First-principles data

formula; space group; case; functional; remark; result
monoclinic HfO2; -; Ca_Hf center; DD-RSH-CAM; -; "nearest-neighbor Ca-O distance (charge state +2) 2.15 angstrom; magnitude of the Ca displacement from its lattice site for defect charge +2 0.23 angstrom; nearest-neighbor Ca-O distance (charge state +1) 2.15 angstrom; magnitude of the Ca displacement from its lattice site for defect charge +1 0.25 angstrom; nearest-neighbor Ca-O distance (charge state 0) 2.20 angstrom; magnitude of the Ca displacement from its lattice site for defect charge 0 0.18 angstrom"
Zn2SnO4; P4122; Ca on Zn's site, on the 4c site with 4 O neighbours at a mean 1.99 Å; DFT-HSE06; this charge state isn't settled; "nearest-neighbor Ca-O distance (charge state 0) 2.15 angstrom; magnitude of the Ca displacement from its lattice site for defect charge 0 0.02 angstrom"